Formula & Space group & System & Functional & Remark & Result \\
\hline
Ni3InC & R-3m, no. 166 & - & DFT (PBEsol) & - & electronic density of states near the Fermi level (within about 0.4 eV) 0.504 states/eV per atom \\
FeRu2Co5Ni2 & Cm, no. 8 & - & DFT (PBEsol) & - & electronic density of states near the Fermi level (within about 0.4 eV) 1.338 states/eV per atom; spin polarisation of the electronic states near the Fermi level -8.12 %; highest spin magnetic moment among all atomic sites 1.661 Bohr magnetons; excess enthalpy over a mechanical mixture of Cm Fe3Co5Ni2 and Cm Ru3Co5Ni2 6.256 meV/atom \\
ordered ScSe0.5S0.5 & P63/mmc, no. 194 & - & SCAN+rVV10 & - & electronic density of states near the Fermi level (within about 0.4 eV) 0.396 states/eV per atom \\
MgTiPd14 & P4/mmm & neutral Pd vacancy (site 1 of 5), 32-atom cell & r2SCAN meta-GGA & - & electronic density of states near the Fermi level (within about 0.4 eV) 1.015 states/eV per atom \\
Sr2Au3Ga6 & P31m, no. 157 & neutral strontium vacancy (V_Sr), simulation box of 33 atoms & r2SCAN+SOC & - & electronic density of states near the Fermi level (within about 0.4 eV) 0.391 states/eV per atom \\
NbMo7 & R-3m, no. 166 & tantalum-for-niobium substitution (Ta_Nb), on 1 of 4 sublattice sites & optB88-vdW & - & electronic density of states near the Fermi level (within about 0.4 eV) 0.570 states/eV per atom \\
NiCu3Al2 & P3m1 & Si substituting for Al (site 3 of 4), 6.25% Si & DFT (PBEsol) & doubtful: the cells may be in different spin or electronic states, so their differences needn't come from the stated change & electronic density of states near the Fermi level (within about 0.4 eV) 0.514 states/eV per atom; total spin moment per cell 1.105 Bohr magnetons \\
La12Y3In & P4/mmm, no. 123 & neutral lanthanum vacancy (V_La) (site 4 of 5), simulation box of 32 atoms & r2SCAN meta-GGA & - & electronic density of states near the Fermi level (within about 0.4 eV) 1.387 states/eV per atom \\
D88 Ti5Si3 & - & zinc-for-silicon substitution (Zn_Si), on 1 of 18 sublattice sites & r2SCAN meta-GGA & - & electronic density of states near the Fermi level (within about 0.4 eV) 0.641 states/eV per atom \\
Ti2Ta & P21/m, no. 11 & hafnium-for-titanium substitution (Hf_Ti) (site 1 of 8), on 1 of 32 sublattice sites & r2SCAN+SOC & - & electronic density of states near the Fermi level (within about 0.4 eV) 1.309 states/eV per atom \\
LaZrN2 & R-3m, no. 166 & neutral nitrogen vacancy (V_N), simulation box of 28 atoms & DFT (PBEsol) & - & electronic density of states near the Fermi level (within about 0.4 eV) 0.333 states/eV per atom \\
Sr3Ag2 & R-3, no. 148 & - & HISS & - & electronic density of states near the Fermi level (within about 0.4 eV) 0.612 states/eV per atom \\